Calculated properties

Task: estimate the r2SCAN+rVV10 result for SiSeF8 (space group P212121).
Answer: formation energy -2.60 eV/atom

Q: What does DFT-r2SCAN give for Sr4S3 (space group R-3m)?
A: The formation energy is -2.07 eV/atom.

Q: What does DFT-PBEsol give for Nb5Fe3 (space group Im-3m)?
A: The formation energy is -0.01 eV/atom.

Task: estimate the DFT-r2SCAN result for sinoite (disilicon dinitride oxide).
Answer: formation energy -1.83 eV/atom
When it is measured, the formation enthalpy is -925 kJ/mol (sinoite, 298.15 K).